## bilayer of GaSe-type Ga2SSe (Se-Ga-Ga-S from the bottom) on GaS with its upper layer shifted 1/6 of the cell's long diagonal from AbbA AbbA stacking, sites lettered from the bottom, anions in capitals, strained to a common lattice, AbbA BccB is at 1/3
r²SCAN+rVV10 results
remark: not checked against measurements
E_rel (reference: AbbA BccB stacking): 36.90 meV per unit cell
interlayer distance between facing atomic planes: 3.615 angstrom
Δφ (electrostatic potential in vacuum, above minus below): -225.8 mV

## bilayer of GaSe-type Ga2SSe (Se-Ga-Ga-S from the bottom) on GaSe-type Ga2SSe (S-Ga-Ga-Se from the bottom) in AbbA AbbA stacking, sites lettered from the bottom, anions in capitals
HSE06-D3(BJ) on r²SCAN+rVV10 geometries results
remark: not checked against measurements; sensitive to the layer spacing, which this method didn't relax
E_rel (reference: AbbA BccB stacking): 97.55 meV per unit cell